Computed values

| formula | symmetry | case | theory | remark | log10 of C's tracer diffusion coefficient (or its upper limit) at 1200 K with 2% of its sites empty, in dynamics under a universal potential [cm²/s] |
|---|---|---|---|---|---|
| Pt2SmB2C | I4/mmm | element: C, temperature: 1200, vacancies: 2 | PET-OMat, by classical dynamics | an upper limit | -7.53 |